Computed values

## Fe3NiO4 (Pm-3m)
revTPSS results
remark: doubtful: it includes the strain energy of another functional's geometry
energy of mixing ΔE_mix (reference states: FeO and NiO, both in space group Fm-3m): 9.527 meV/atom